Computed values

Formula; Symmetry; System; Method; Remark; Result
Pt4MoW; P4/mmm, no. 123; (1 1 0) facet, 7.8 Å thick; HISS+SOC; -; electronic DOS in a window of about ±0.2 eV centered on the Fermi energy 0.588 states/eV per atom
NiFe2Mn; R-3m, no. 166; (11-20) facet, 7.3 Å thick; GGA-PBEsol; doubtful; "electronic DOS in a window of about ±0.2 eV centered on the Fermi energy 1.261 states/eV per atom; spin polarization near the Fermi level -16.38 %; maximum site-projected spin moment 3.348 μ_B"
Sc2YN; R-3m, no. 166; (11-20) facet, 9.7 Å thick; HSE; -; electronic DOS in a window of about ±0.2 eV centered on the Fermi energy 0.650 states/eV per atom
Au3Ag2In2; C2/m; (100) surface, 11.8 Å film; BEEF-vdW; -; electronic DOS in a window of about ±0.2 eV centered on the Fermi energy 0.279 states/eV per atom